Within DFT (PBEsol), Mg2V2O7 (P-1) (+0.8% uniaxial strain along [100]) is found to have a lowest optical phonon frequency at Γ (imaginary shown as negative) of 65.76 cm^-1, a mean electronic dielectric constant ε$_{∞}$ of 4.056 and a n$_{∞}$ (orientational average) of 2.014.